DFT results

* (10-10)-oriented As2MnNb surface (space group P-3m1, trigonal), 9.3 Å film: PET-OMat-S (machine-learned potential) surface energy σ 0.95 J m-2
* (110)-oriented AlNiRuTa surface (space group P4mm, tetragonal), 4.3 Å film: PBE surface energy σ 1.82 J m-2
* L12 Ni3Fe (space group Pm-3m), (111) surface, 4.1 Å film: vdW-DF-C09 (remark: doubtful: it includes the strain energy of another functional's geometry) surface energy σ 2.82 J m-2
* (11-20)-oriented HfN2W surface (space group P-6m2, hexagonal), 8.8 Å film: PBEsol surface energy σ 2.64 J m-2